Compound  Symmetry  System  Method  Surface energy [J/m2]
CsTiTa2S6  P63/mcm  (11-23) surface  r²SCAN  0.3